DFT results

With r2SCAN meta-GGA, we obtain for Au on Si's site in α-quartz SiO2 in P3221 (net spin 1 μB at charge -2 and 0 μB at charge -3, in a metastable form at charge -2) (remark: an unsure charge correction; such barriers missed their lab check, and real ones can be far lower) a classical barrier for electron capture at charge state -2 (configuration-coordinate diagram) of 0.03 eV and an electron capture barrier from Marcus theory (initial charge state -2) of 0.02 eV.

Calculations on the reaction iPrOH → OiPr* + H* (by O-H scission; iPrOH = isopropanol) on a-Al2O3 with an OH site density of 7.2 sites/nm² (simulation cell cross-section 1.11 nm²) with rev-vdW-DF2//r2SCAN+rVV10 (remark: r2SCAN+rVV10 missed its lab check on barriers; one patch of a glass that a learned potential made; the slab has a lower form) yield an activation barrier from the adsorbed state of 0.56 eV and a ΔETS (vs. separated reactants) of -0.56 eV.

Calculations on the reaction O-Hf(NMe2)3* → O-Hf(NMe2)(NMeCH2)* + HNMe2 (hydrogen transfer between ligands; following O-H* + Hf(NMe2)4 → O-Hf(NMe2)3* + HNMe2; the grafted Hf is bonded to two O of the surface) on hydroxylated monoclinic HfO2(-111), with 2.3 terminal OH and 2.3 bridging OH per nm² (1.31 nm² cell) with r2SCAN+rVV10 (remark: not checked against measurements) yield a forward reaction barrier, Ea,fwd of 1.61 eV, an energy barrier of the reverse surface reaction, from adsorbed products of 0.53 eV and an overall energy barrier including desorption (largest rise from any state to a later one) of 2.35 eV.

Calculations on an interstitial magnesium atom in cubic cobalt disilicide in Fm-3m with LAK + defect scattering theory (remark: not checked against measurements; may not be converged with the cell's size) yield a dilute-limit defect resistivity per at.% of 2.17 μΩ cm per at.%.

Calculations on Mn on Ga's site in wurtzite GaN in P63mc (net spin 4 μB at charge 0 and 5 μB at charge -1) with HSE06 + one-dimensional multiphonon theory (remark: such values missed their lab check badly, and real capture can be far faster) yield a direct NMP electron capture cross section, 300 K, charge state 0 of 9.6e-20 cm², a direct NMP electron capture cross section, 150 K, charge state 0 of 8e-20 cm², a direct NMP electron capture cross section, 450 K, charge state 0 of 1.6e-19 cm², a Cn (300 K, direct multiphonon capture, defect charge q = 0 before capture) of 2.5e-12 cm³/s and an activation energy of the electron capture cross-section near 300 K, charge state 0 of 0.02 eV.

With r2SCAN+rVV10, we obtain for the etch step (*Si)3SiCl + H2O(g) → (*Si)2SiCl(OH) + *SiH (H2O breaking the Si-Si back bond) on H-Si(111) surface with each top Si atom singly terminated (supercell cross-section 1.15 nm²) (remark: this method missed its lab check on barriers) an activation energy from the adsorbed state of 1.97 eV, a transition state energy ETS referenced to the free reactants of 1.81 eV and a reverse barrier of 1.75 eV.

Calculations on gaseous TiF4(SMe2)⁻ (doublet, anion of: (dimethyl sulfide)tetrafluorotitanium) with ωB97X-D3(BJ) yield a zero-point energy correction of 2.324 eV.

Calculations on the reaction Mn* + 2 Cl* + Hacac(g) → Mn vacancy + MnCl(acac)(g) + HCl(g) at a top Mn atom (originally bonded to 5 Cl) on MnCl2 (10-14) (1.58 nm^2 surface supercell) with HSE06-D3(BJ)//r2SCAN+rVV10 (remark: r2SCAN+rVV10 missed its lab check on which materials etch) yield a net reaction energy per atom removed of 2.88 eV.

Calculations on oxygen vacancy in amorphous In–Ga–Zn–O (In:Ga:Zn = 3:1:1) (number of atoms: 168, sample index: 6) with r2SCAN + transition-state theory (remark: a learned potential made the glass; not checked against measurements; the highest saddle's energy is only estimated) yield a lg(D / cm² s⁻¹) at 100 °C for q = +2 of -19.7, a lg(D / cm² s⁻¹) at 200 °C for q = +2 of -15.5, a lg(D / cm² s⁻¹) at 300 °C for q = +2 of -13.0 and a lg(D / cm² s⁻¹) at 400 °C for q = +2 of -11.3.

Calculations on the magnesium–tellurium neutral-atom pair in isolation (lowest state found, V(r)/(Z_1Z_2e²/4πε_0r)) with scalar-relativistic r2SCAN (remark: not checked against measurements) yield a Coulomb screening factor for atoms 2 Å apart of 4.49e-05, a Coulomb screening factor for atoms 2.2 Å apart of -0.000302 and a Coulomb screening factor for atoms 2.4 Å apart of -0.000445.

With RPBE//r2SCAN+rVV10, we obtain for the reaction I(g) → I(surface) on initially clean Cu(110) after adsorption of 8.4 I atoms per nm² (0.72 nm^2 surface supercell) (remark: r2SCAN+rVV10 missed its lab check; a rebuilt layer, which a real surface needn't reach) a mean differential reaction energy over the range from zero to this coverage of -1.84 eV.

With PBEsol on r2SCAN+rVV10 geometries, we obtain for a rutile-based superlattice of TiO2 and SnO2 layered parallel to the (001) plane (3/3 cation-layer stacking, stress-free Amm2 structure, axes of the ideal rutile cell, a ≤ b) (remark: not checked against measurements) an average BEC of Ti along a of 5.95 e, a bb component of the Born effective charge tensor averaged over Ti sites of 5.95 e, a mean Z*cc(Ti) of 5.93 e, an average BEC of Sn along a of 4.19 e, a bb component of the Born effective charge tensor averaged over Sn sites of 4.19 e and a mean Z*cc(Sn) of 5.52 e.